Simulation summary

We ran PBEsol on r²SCAN geometries on the model's 3 Zr atoms bonded to six O and one N in the monoclinic ZrO2(010) in a stack of ZrO2 (monoclinic, (010) orientation) between TiN(001) electrode layers (remark: atoms' shifts narrowly missed their lab check; one small model of the interface; the stack has a lower, rebuilt form; the stack's own moments are left out; the shift's zero is unsure by a few tenths of an eV) and found that its average initial-state Zr 3d BE shift vs. the mean BE in m-ZrO2(010) at 3–5.5 Å from the metal is -0.12 eV, its minimum initial-state Zr 3d core-level shift relative to the mean line position 3 to 5.5 Å from the metal in monoclinic ZrO2(010) is -0.15 eV and its maximum initial-state Zr 3d core-level shift relative to the mean line in monoclinic ZrO2(010) at 3 to 5.5 Å from the metal is -0.09 eV.

We ran PBEsol on r²SCAN geometries on the model's 17 Zr atoms bonded to seven O in the amorphous ZrO2 in a stack of Pt(111)/amorphous ZrO2/Pt(111) stack (remark: atoms' shifts narrowly missed their lab check; one small model of the interface; the shift's zero is unsure by a few tenths of an eV) and found that its site-averaged initial-state Zr 3d XPS shift relative to the mean line 3 to 5.5 Å away from the metal in amorphous ZrO2 is -0.13 eV, its min. initial-state Zr 3d BE shift vs. the mean BE in a-ZrO2, 3–5.5 Å from the metal is -0.52 eV and its highest Zr 3d binding energy shift without final-state screening, with zero at the mean line in amorphous ZrO2 at a distance of 3 to 5.5 Å from the metal is 0.52 eV.